AlO adsorbed on the Al-terminated RuAl(100) surface by r²SCAN+rVV10//rev-vdW-DF2 (remark: the same calculation in rev-vdW-DF2 missed its lab check) → E_form (ref. Al(s), H2O(g), H2(g)) -0.87 eV
the reaction C2H4* → CH2CH* + H* on Mo/N-terminated β-Mo2N(001) by harmonic transition-state theory on RPBE//rev-vdW-DF2 → log10 of the forward rate constant in s⁻¹ at 200 °C 7.8, log10 of the forward rate constant in s⁻¹ at 300 °C 8.7, log10 of the forward rate constant in s⁻¹ at 400 °C 9.3, log10 of the reverse reaction rate per site in s⁻¹ at unit coverages and 300 °C 7.8, log10 γ at 300 °C, γ = reaction probability per gas-surface collision -3.4
beta-Ga2O3, C in an interstitial position, defect charge 0, O site with CN = 3, C1 point symmetry by PBEsol at r²SCAN's lattice → C-O bond distance at the defect site 1.258 Å
amorphous indium-gallium oxide (1:1 In:Ga), O atom (neighbours Ga at 1.86 Å (which has 4 O), Ga at 1.91 Å (5 O), In at 2.14 Å (5 O); 2.58 Å from the defect) at interstitial H (charge -1; as H on metal; nearest metals In at 1.8 Å, Ga at 2.1 Å, In at 2.3 Å, Ga at 3.3 Å and In at 3.4 Å) by r2SCAN (remark: such values missed their lab check; a learned potential made the glass; usually not the lowest form at this charge) → electric quadrupole coupling constant C_Q of the O-17 nucleus -3.78 MHz, asymmetry η_Q of the quadrupole coupling tensor 0.58
CF4 on the bare rhodium (111) surface, undissociated, 1.01 molecules/nm² by r²SCAN+rVV10 → nearest nonbonded approach of adsorbate F to surface Rh 3.17 Å, largest C-F bond length change, adsorbed minus free molecule -0.003 Å
clean monoclinic HfO2(001) surface, etch step HF(g) → F (on 2 Hf) + H (on 1 O) (HF splitting its H-F bond, starting over Hf and O), A = 1.06 nm² per surface cell by r²SCAN+rVV10 (remark: not checked against measurements; the surface is metastable, as it has a lower form) → reaction energy referenced to the separated reactants -1.87 eV
amorphous indium-zinc oxide (2:1 In:Zn), hydroxyl's O at interstitial H (charge -1; with two electrons trapped on metals) by LAK on r²SCAN geometries (remark: such values missed their lab check; a learned potential made the glass; most sites may ionize in a larger cell; some sites aren't minima in HSE06; most sites include a lasting rearrangement of the glass; most sites are probably less stable than at charge +1) → mean abs(C_Q) of ¹⁷O over 8 sites 5.67 MHz, minimum absolute nuclear quadrupole coupling constant C_Q of oxygen-17 among 8 sites 4.90 MHz, maximum absolute nuclear quadrupole coupling constant C_Q of oxygen-17 among 8 sites 6.79 MHz, SD (1σ) of abs(C_Q) for ¹⁷O over 8 sites 0.77 MHz
4H-CSi, N in an interstitial position, 4H polytype, charge 0, spin 1/2, about Cs symmetry, nucleus: C with 1 N at 1.37 Å and 2 Si at 1.79 Å, with the most spin by DD-PBE0 on HSE06 geometries → isotropic ¹³C hyperfine coupling constant 57.3 MHz, dipolar part of the ¹³C hyperfine interaction, (A∥ − A_iso)/2 63.0 MHz, site spin magnetisation (Voronoi-cell integration) 0.646 electrons
hydrogenated amorphous silicon carbonitride (SiCN:H) with 39% H (modelled as Si36N22C28H54), one NH3 molecule, at one cell's lowest site, centred 2 Å from the nearest atom of the undisturbed glass, closest contact N to H 1.90 Å, at rest by r²SCAN+rVV10 (remark: the glass is a bond-switching model) → rigid-host harmonic ω_max of the guest 3540 cm^-1, rigid-host harmonic frequency ω of guest mode 2 (in descending order of frequency) 3540 cm^-1, 3rd largest harmonic wavenumber of the guest species with the host immobilized 3420 cm^-1, 4th highest harmonic normal-mode frequency of the gas species with the glass network fixed 1640 cm^-1, 5th highest harmonic normal-mode frequency of the gas species with the glass network fixed 1630 cm^-1, 6th highest harmonic normal-mode frequency of the gas species with the glass network fixed 1100 cm^-1
amorphous In-Ga-Zn-O (In:Ga:Zn = 1:3:2), O atom (bonded to 1 Ga and 2 Zn; 3.58 Å from the defect) at interstitial H (charge -1; as a hydroxyl; nearest metals Ga at 2.5 Å, Zn at 2.5 Å, Ga at 2.6 Å, In at 3.0 Å and Zn at 3.4 Å) by HSE06 on r²SCAN geometries (remark: such values missed their lab check; a learned potential made the glass; metals trap two of the electrons, and in HSE06 such forms are almost never as stable as charge +1) → electric quadrupole coupling constant C_Q of the O-17 nucleus 5.36 MHz
transition state of the gas-phase reaction CH3C(O)OH + Si(NH2)(OSiH3)3 → NH3 + Si(OSiH3)3(OC(O)(CH3)), singlet path; second reactant: a molecular model of an amino group on oxide; surface modeled: silicon oxynitride by ωB97X-D3(BJ) → interatomic distance R(Si-O) of the incipient bond 2.39 Å, Mayer bond order of the incipient Si···O bond 0.21
amorphous organosilicate dielectric (SiCOH) averaging 0.67 methyl groups per silicon atom (simulated as Si27C18O45H54), reaction Si-O + H2 → Si-H + H-O of one molecule with one Si-O bond, at the transition state for one 1.63 Å bond selected for low TS energy, attacked Si coordinated to 3 O and 1 C, leaving O to 2 Si at 134° to that bond by r²SCAN+rVV10 (remark: the glass is a bond-switching model) → wavenumber of the imaginary mode with the remaining glass immobilised 830 cm^-1, Si···O separation of the attacked centre and the leaving atom 1.84 Å, Si–H attack distance (target atom to the attacking atom of the molecule) 1.70 Å, attacking hydrogen–transferred hydrogen separation 1.23 Å, distance of the transferred hydrogen atom from the leaving oxygen atom 1.08 Å
GaInO4Zn (No. 10), Se-for-O substitution, Ga and Zn ordered in rows, charge +1, spin 1/2, on the O site with 2 Ga and 2 Zn at a mean 2.03 Å, about Cs symmetry, nucleus: In with 6 O at 2.13 to 2.25 Å, 4.65 Å from the atom with the most spin, mean of 2 alike by DD-PBE0 on HSE06 geometries (remark: this charge is never the stable one) → NQCC of ¹¹⁵In 205 MHz, site spin magnetisation (Voronoi-cell integration) 0.000 electrons
polar orthorhombic (Pca21) HfO2 with Sr on 3.12% of the cation sites and compensating vacancies on 1.56% of the O sites, polar-phase (001) in-plane lattice, ε_∥ = -1%, this phase in its lowest-energy epitaxial orientation, single quasirandom Hf31SrO63 supercell by r²SCAN+rVV10 → CN_eff(Sr) 6.2, mean bond length at Sr sites 2.425 Å, CN_eff(Hf) 6.7, mean bond length at Hf sites 2.121 Å, CN_eff(O) 3.4, mean bond length at O sites 2.121 Å
gaseous MoBr2(CO)3, name: dibromotricarbonylmolybdenum by PBE0-D3(BJ)//ωB97X-D3(BJ) (remark: not checked against measurements) → E(neutral) − E(anion) at the anion's equilibrium geometry 3.85 eV
zinc-blende InP (F-43m), C on In's site, charge +1 by r²SCAN + T-matrix (remark: not checked against measurements; the defect's scattering is probably a little low; a weak resonance can come from the cell's size) → phonon-scattering resonance frequency f_res 3.1 THz
e + SbF5 → F + SbF4+ + 2e (dissociative ionization, gas phase) by CCSD(T)//ωB97X-D3(BJ) (remark: not checked against measurements) → thermochemical threshold at 0 K 14.14 eV
Re on W's site in free-standing monolayer WSSe (Janus 2H) by HSE06 (remark: a charge is only barely stable; such values missed their lab check) → charge-state transition level (0/-) referenced to the VBM 2.17 eV, charge-state transition level (0/-) under the CBM 0.07 eV, CTL (0/-1) w.r.t. vacuum -3.64 eV
peroxo defect of charge +2 arising from hole self-trapping in noncrystalline Ga-Zn oxide (Ga:Zn molar ratio 1:2), in the few-Å vicinity of a VBM O atom, initially threefold coordinated (Ga 1.82 Å, Zn 1.90 Å, Zn 1.92 Å), electron chemical potential at the CBM, w.r.t. the pristine film by r2SCAN (remark: a learned potential made the glass; not checked against measurements, and a related check on crystals missed; one site in one model; the holes would rather be in the valence band) → E_f (q = +2) 3.35 eV
reaction Ru(C2H5)Cp(CO)2* + H* → RuCp(CO)2* + C2H6* on Ru(0001) precovered with 10.1 H per nm², lateral cell area: 1.59 nm² by r²SCAN+rVV10//rev-vdW-DF2 (remark: the same calculation in rev-vdW-DF2 missed its lab check on clean surfaces' barriers; the barrier may be too high, as the path starts above the reactants' lowest state; the search may have missed a lower arrangement of the layer; the clean surface's cell may differ in width) → transition-state energy relative to that on the clean surface, both referenced to the gas phase 0.43 eV
MoHF4 on Mo(110) by r²SCAN+rVV10//rev-vdW-DF2 (remark: the same calculation in rev-vdW-DF2 missed its lab check; some starts fell apart, so it may be short-lived) → E_form (ref. Mo(s), HF(g), H2(g)) -4.67 eV
CaC2-type C2Y, r²SCAN geometry by HSE06 + Boltzmann transport with a constant relaxation time (remark: the same calculation in r2SCAN missed its lab check on Hall coefficients for a constant mean free path) → ordinary low-field Hall coefficient R_H for B ∥ a at 295 K (negative for electrons) -2.55 ×10⁻¹⁰ m³/C, 295 K low-field ordinary Hall coefficient (B along c, electrons negative, holes positive) -1.52 ×10⁻¹⁰ m³/C, directionally averaged low-field Hall coefficient R_0 at T = 295 K -2.21 ×10⁻¹⁰ m³/C
wurtzite-type GaN with zinc substituted on 8.33% and zirconium on 8.33% of the cation sites, zero external stress, random alloy modelled by one Ga40Zn4Zr4N48 SQS, no domain walls by HSE06 (remark: not checked against measurements) → elastic stiffness coefficient c11 (Voigt notation) 330 GPa, elastic stiffness coefficient c12 (Voigt notation) 135 GPa, elastic stiffness coefficient c13 (Voigt notation) 106 GPa, elastic stiffness coefficient c33 (Voigt notation) 331 GPa, elastic stiffness coefficient c44 (Voigt notation) 88 GPa
surface reaction CH3C(N)NC(CH2)CHO(ads) + O(ads) → CH3C(N)NC(CH2)CO(ads) + OH(ads) on Cu(111) by RPBE//rev-vdW-DF2 → transition-state energy relative to the separately adsorbed reactants 0.88 eV